Calculations on ordered Sn0.75Ge0.25O (Cm, no. 8) with rev-vdW-DF2 yield a mean atomic volume of 17 Å³/atom.
With DFT (r2SCAN), we obtain for Ba2 La1 O6 Ta1 (R-3, no. 148) a calculated Eg^dir of 4.372 eV.